DFT results

atomic Cl adsorbed on Ru(0001) precovered with 15.7 Zn per nm², 1.02 nm² cell by rev-vdW-DF2 => net adsorbate charge (Bader partitioning of the electron density) -0.58 e, work function shift upon adsorption 0.09 eV, highest adsorbate normal-mode frequency (harmonic approximation) 196 cm^-1